DFT results

Task: estimate the r2SCAN result for an O atom (bonded to 4 In; 3.23 Å from the defect) at an O vacancy holding one H (charge +1; as H on metal; the missing O was bonded to 2 In and 1 Ga; nearest metals In at 1.8 Å, In at 2.0 Å, Ga at 2.8 Å, In at 3.6 Å and Ga at 3.7 Å) in amorphous In-Ga oxide (In:Ga = 1:1) (remark: such values missed their lab check; a learned potential made the glass; includes a lasting rearrangement of the glass).
Answer: nuclear quadrupole coupling constant C_Q of ¹⁷O -3.59 MHz and EFG asymmetry parameter η 0.61

Task: estimate the LAK on r2SCAN geometries result for an O atom (bonded to 4 In; to 3 In without the defect; 3.32 Å from the defect) at interstitial H (charge +1; as a hydroxyl; nearest metals In at 2.5 Å, In at 2.6 Å, In at 2.7 Å, In at 2.7 Å and In at 2.7 Å) in a-In2O3 (remark: such values missed their lab check; a learned potential made the glass; the sign means little, as η is near 1).
Answer: nuclear quadrupole coupling constant C_Q of ¹⁷O 3.06 MHz

Q: What does HSE06 on r2SCAN geometries give for an O atom (bonded to 1 Ga and 3 Zn; to 1 Ga and 2 Zn without the defect; 3.96 Å from the defect) at an O vacancy (charge +2; the missing O was bonded to 1 In and 3 Zn; nearest metals Zn at 2.2 Å, In at 2.3 Å, Zn at 2.5 Å, Zn at 2.5 Å and Zn at 3.4 Å) in amorphous InGaZnO_x (In/Ga/Zn molar ratio 3/1/2) (remark: such values missed their lab check; a learned potential made the glass)?
A: The nuclear quadrupole coupling constant C_Q of ¹⁷O is 5.50 MHz.

Q: What does r2SCAN give for an O atom (bonded to 3 In and 1 Zn at 2.02 to 2.19 Å) in amorphous In-Ga-Zn oxide (In:Ga:Zn = 1:2:1) (defect-free, quenched sample 4) (remark: such values missed their lab check; a learned potential made the glass)?
A: The nuclear quadrupole coupling constant C_Q of ¹⁷O is -2.13 MHz and the EFG asymmetry parameter η is 0.83.

Q: What does r2SCAN give for an O atom (bonded to 1 In, 1 Ga and 1 Zn; 2.62 Å from the defect) at an O vacancy (charge 0; the missing O was bonded to 1 In, 1 Ga and 1 Zn; nearest metals In at 1.5 Å, Zn at 1.7 Å, Ga at 2.7 Å, Zn at 2.9 Å and Zn at 3.5 Å) in low-density amorphous InGaZnO4 (4.75 g/cm³) (remark: such values missed their lab check; a learned potential made the glass; includes a lasting rearrangement of the glass)?
A: The nuclear quadrupole coupling constant C_Q of ¹⁷O is 4.93 MHz and the EFG asymmetry parameter η is 0.39.

Task: estimate the LAK on r2SCAN geometries result for an O atom (bonded to 1 In and 2 Zn; 3.71 Å from the defect) at an O vacancy holding one H (charge -1; as H on metal; the missing O was bonded to 2 In and 2 Zn; nearest metals Zn at 1.8 Å, Zn at 1.9 Å, In at 2.1 Å, In at 2.5 Å and Zn at 3.6 Å) in amorphous InGaZnO_x (In/Ga/Zn molar ratio 4/2/3) (remark: such values missed their lab check; a learned potential made the glass; it may ionize in a larger cell; metals trap two of the electrons, and in HSE06 such forms are almost never as stable as charge +1).
Answer: nuclear quadrupole coupling constant C_Q of ¹⁷O 4.73 MHz

Task: estimate the HSE06 on r2SCAN geometries result for an O atom (bonded to 2 In and 2 Zn; 2.45 Å from the defect) at interstitial H (charge +1; as a hydroxyl; nearest metals Zn at 2.5 Å, Zn at 2.6 Å, In at 2.6 Å, In at 2.6 Å and Zn at 2.8 Å) in amorphous In-Zn oxide (In:Zn = 1:2) (remark: such values missed their lab check; a learned potential made the glass; the sign means little, as η is near 1).
Answer: nuclear quadrupole coupling constant C_Q of ¹⁷O -2.14 MHz

Task: estimate the LAK on r2SCAN geometries result for an O atom (bonded to 2 In and 1 Ga; 2.70 Å from the defect) at interstitial H (charge +1; as a hydroxyl; nearest metals Ga at 2.4 Å, In at 2.7 Å, In at 2.7 Å, Ga at 2.9 Å and Ga at 3.1 Å) in amorphous InGaZnO_x (In/Ga/Zn molar ratio 4/1/1) (remark: such values missed their lab check; a learned potential made the glass).
Answer: nuclear quadrupole coupling constant C_Q of ¹⁷O 4.55 MHz

Q: What does HSE06 on r2SCAN geometries give for an O atom (of a hydroxyl; neighbours Zn at 2.04 Å (which has 5 O), Zn at 2.05 Å (4 O), Ga at 2.11 Å (5 O); H at 0.974 Å; 0.97 Å from the defect) at interstitial H (charge -1; as a hydroxyl; nearest metals Zn at 2.5 Å, Zn at 2.6 Å, Zn at 2.7 Å, Ga at 2.8 Å and Ga at 2.8 Å) in amorphous InGaZnO_x (In/Ga/Zn molar ratio 1/3/6) (remark: such values missed their lab check; a learned potential made the glass; metals trap two of the electrons, and in HSE06 such forms are almost never as stable as charge +1)?
A: The nuclear quadrupole coupling constant C_Q of ¹⁷O is -5.96 MHz and the EFG asymmetry parameter η is 0.39.

Task: estimate the LAK on r2SCAN geometries result for an O atom (bonded to 1 Ga and 3 Zn; 3.83 Å from the defect) at interstitial H (charge +1; as a hydroxyl; nearest metals Ga at 2.4 Å, Zn at 2.4 Å, Zn at 2.4 Å, Zn at 2.7 Å and Zn at 2.9 Å) in a-GaZnO (Ga:Zn = 1:2) (remark: such values missed their lab check; a learned potential made the glass; includes a lasting rearrangement of the glass).
Answer: nuclear quadrupole coupling constant C_Q of ¹⁷O -2.82 MHz

Q: What does r2SCAN give for an O atom (bonded to 1 In and 3 Zn at 1.91 to 2.21 Å) in a-InZnO (In:Zn = 1:1) (quenched, defect-free, sample ID 4) (remark: such values missed their lab check; a learned potential made the glass)?
A: The nuclear quadrupole coupling constant C_Q of ¹⁷O is 2.26 MHz and the EFG asymmetry parameter η is 0.26.

Task: estimate the HSE06 on r2SCAN geometries result for an O atom (bonded to 3 Ga; 2.41 Å from the defect) at interstitial H (charge -1; as H on metal; nearest metals Ga at 1.5 Å, Ga at 2.3 Å, Ga at 3.0 Å, Ga at 3.4 Å and Ga at 3.5 Å) in amorphous Ga2O3 (remark: such values missed their lab check; a learned potential made the glass; usually not the lowest form at this charge; includes a lasting rearrangement of the glass).
Answer: nuclear quadrupole coupling constant C_Q of ¹⁷O 6.76 MHz

Q: What does HSE06 on r2SCAN geometries give for an O atom (bonded to 3 Ga; 2.57 Å from the defect) at an O vacancy holding two H (charge 0; as two H on metals; the missing O was bonded to 4 Ga; nearest metals Ga at 1.6 Å, Ga at 2.1 Å, Ga at 2.3 Å, Ga at 2.3 Å and Ga at 3.2 Å) in a-InGaO (In:Ga = 1:2) (remark: such values missed their lab check; a learned potential made the glass)?
A: The nuclear quadrupole coupling constant C_Q of ¹⁷O is 5.61 MHz.

Q: What does r2SCAN give for an O atom (bonded to 3 In and 1 Ga; 3.32 Å from the defect) at an O vacancy (charge +2; the missing O was bonded to 1 In and 2 Ga; nearest metals Ga at 2.0 Å, In at 2.1 Å, Ga at 2.3 Å, Zn at 2.7 Å and In at 3.4 Å) in amorphous InGaZnO_x (In/Ga/Zn molar ratio 3/1/1) (remark: such values missed their lab check; a learned potential made the glass)?
A: The nuclear quadrupole coupling constant C_Q of ¹⁷O is 4.03 MHz and the EFG asymmetry parameter η is 0.63.

Task: estimate the LAK on r2SCAN geometries result for an O atom (bonded to 4 Zn at 1.94 to 2.04 Å) in amorphous Ga-Zn oxide (Ga:Zn = 1:1) (defect-free, quenched sample 1) (remark: such values missed their lab check; a learned potential made the glass; the sign means little, as η is near 1).
Answer: nuclear quadrupole coupling constant C_Q of ¹⁷O 1.42 MHz

Task: estimate the r2SCAN with semicore states result for an O atom (bonded to 2 Ga and 1 Zn at 1.89 to 1.90 Å) in a-GaZnO (Ga:Zn = 5:1) (quenched, defect-free, sample ID 2) (remark: such values missed their lab check; a learned potential made the glass).
Answer: nuclear quadrupole coupling constant C_Q of ¹⁷O 4.70 MHz

Task: estimate the LAK on r2SCAN geometries result for an O atom (bonded to 1 In, 1 Ga and 1 Zn; 3.06 Å from the defect) at interstitial H (charge +1; as a hydroxyl; nearest metals Zn at 2.4 Å, Ga at 2.5 Å, In at 2.6 Å, In at 2.9 Å and Ga at 3.0 Å) in amorphous In-Ga-Zn oxide (In:Ga:Zn = 3:2:1) (remark: such values missed their lab check; a learned potential made the glass).
Answer: nuclear quadrupole coupling constant C_Q of ¹⁷O 4.85 MHz

Task: estimate the LAK on r2SCAN geometries result for an O atom (bonded to 1 In and 2 Ga; 2.70 Å from the defect) at an O vacancy (charge +2; the missing O was bonded to 4 Ga; nearest metals Ga at 2.2 Å, Ga at 2.2 Å, Ga at 2.5 Å, Ga at 2.7 Å and Ga at 3.5 Å) in a-InGaO (In:Ga = 1:5) (remark: such values missed their lab check; a learned potential made the glass).
Answer: nuclear quadrupole coupling constant C_Q of ¹⁷O 4.38 MHz

Q: What does HSE06 on r2SCAN geometries give for an O atom (bonded to 3 In; 3.53 Å from the defect) at an O vacancy holding two H (charge 0; as two H on metals; the missing O was bonded to 3 In and 1 Zn; nearest metals In at 2.0 Å, In at 2.2 Å, In at 2.3 Å, Zn at 3.1 Å and Ga at 3.6 Å) in amorphous InGaZnO_x (In/Ga/Zn molar ratio 2/1/1) (remark: such values missed their lab check; a learned potential made the glass)?
A: The nuclear quadrupole coupling constant C_Q of ¹⁷O is 3.55 MHz.

Q: What does LAK on r2SCAN geometries give for an O atom (bonded to 1 In, 1 Ga and 1 Zn; 2.98 Å from the defect) at an O vacancy holding one H (charge -1; as H on metal; the missing O was bonded to 2 In and 1 Ga; nearest metals In at 1.4 Å, In at 1.8 Å, Ga at 2.3 Å, Zn at 3.4 Å and Zn at 3.4 Å) in amorphous InGaZnO_x (In/Ga/Zn molar ratio 1/3/2) (remark: such values missed their lab check; a learned potential made the glass; metals trap two of the electrons, and in HSE06 such forms are almost never as stable as charge +1)?
A: The nuclear quadrupole coupling constant C_Q of ¹⁷O is -4.32 MHz.

Task: estimate the HSE06 on r2SCAN geometries result for an O atom (bonded to 1 In, 1 Ga and 2 Zn; 3.70 Å from the defect) at interstitial H (charge -1; as a hydroxyl; nearest metals Zn at 2.4 Å, In at 2.7 Å, In at 2.8 Å, Ga at 2.9 Å and In at 3.1 Å) in amorphous In-Ga-Zn oxide (In:Ga:Zn = 2:2:1) (remark: such values missed their lab check; a learned potential made the glass; metals trap two of the electrons, and in HSE06 such forms are almost never as stable as charge +1).
Answer: nuclear quadrupole coupling constant C_Q of ¹⁷O 4.01 MHz

Q: What does HSE06 on r2SCAN geometries give for an O atom (bonded to 2 In and 1 Ga at 1.81 to 2.10 Å) in amorphous InGaZnO_x (In/Ga/Zn molar ratio 1/1/2) (quenched, defect-free, sample ID 6) (remark: such values missed their lab check; a learned potential made the glass)?
A: The nuclear quadrupole coupling constant C_Q of ¹⁷O is 4.64 MHz.

Task: estimate the r2SCAN result for an O atom (bonded to 1 In and 3 Zn; 3.36 Å from the defect) at an O vacancy holding one H (charge -1; as H on metal; the missing O was bonded to 4 Zn; nearest metals Zn at 1.9 Å, Zn at 2.1 Å, Zn at 2.1 Å, Zn at 2.8 Å and Zn at 3.0 Å) in amorphous InGaZnO_x (In/Ga/Zn molar ratio 1/1/4) (remark: such values missed their lab check; a learned potential made the glass; it may ionize in a larger cell; metals trap two of the electrons, and in HSE06 such forms are almost never as stable as charge +1).
Answer: nuclear quadrupole coupling constant C_Q of ¹⁷O -3.07 MHz and EFG asymmetry parameter η 0.79

Q: What does LAK on r2SCAN geometries give for an O atom (bonded to 1 In and 2 Zn; 3.07 Å from the defect) at an O vacancy holding one H (charge -1; as H on metal; the missing O was bonded to 3 In; nearest metals In at 2.1 Å, In at 2.1 Å, In at 2.2 Å, Ga at 3.3 Å and In at 3.3 Å) in amorphous InGaZnO_x (In/Ga/Zn molar ratio 2/1/2) (remark: such values missed their lab check; a learned potential made the glass; metals trap two of the electrons, and in HSE06 such forms are almost never as stable as charge +1)?
A: The nuclear quadrupole coupling constant C_Q of ¹⁷O is 3.45 MHz.